DFT results

A neutral vacancy on the hafnium sublattice (VHf) (site 1 of 2) in hexagonal Hf4AuZnC2 (P-6m2, hexagonal) (relative to the pure elements, supercell of 32 atoms) was studied in r²SCAN+SOC (remark: doubtful: it includes the strain energy of another functional's geometry), where its E_form equals 4.83 eV. a (100)-oriented orthorhombic MgNiSn2 surface (Cmmm, orthorhombic) (11.5 Å thick film) was studied in HSE12s (remark: doubtful: it includes the strain energy of another functional's geometry), where its surface formation energy equals 0.82 J m-2. Within SOGGA11, arsenic incorporated on the platinum sublattice (AsPt) in L10 CoPt (P4/mmm, tetragonal) (1/16 substitution) is found to have a density of electronic states g(E) within roughly 0.4 eV on either side of the Fermi level of 1.301 states/eV per atom, a spin polarization near the Fermi level of -61.18 %, a M_tot per cell of 34.58 Bohr magnetons and a maximum atom-resolved spin moment of 1.892 Bohr magnetons. Neutral interstitial zirconium (Zr_i) in monoclinic Zr5AlSn2 (C2/c, monoclinic) (supercell of 32 atoms) was studied in DFT-HSE06, where its density of electronic states g(E) within roughly 0.4 eV on either side of the Fermi level equals 0.591 states/eV per atom. cubic ThNiPb (F-43m, cubic) was studied in DFT-r2SCAN, where its V/N equals 24.2 Å^3/atom. The (101) surface of TaCo8 (I4/mmm) (9.6 Å film) was studied in DFT-HSE06, where its density of electronic states g(E) within roughly 0.2 eV on either side of the Fermi level equals 0.188 states/eV per atom, its spin polarization near the Fermi level equals 15.35 % and its maximum atom-resolved spin moment equals 2.204 Bohr magnetons. Pt substituting for Ag (next to 5 Ag, 4 Sc and 1 Ti) in ScTiAg4 (P4/mmm) (1 in 16) was studied in MS0, where its density of electronic states g(E) within roughly 0.4 eV on either side of the Fermi level equals 0.400 states/eV per atom, its spin polarization near the Fermi level equals 9.23 %, its M_tot per cell equals 3.365 Bohr magnetons and its maximum atom-resolved spin moment equals 0.725 Bohr magnetons. triclinic VNICl3 (P-1, triclinic) was studied in r²SCAN+D3(BJ), where its V/N equals 26.0 Å^3/atom.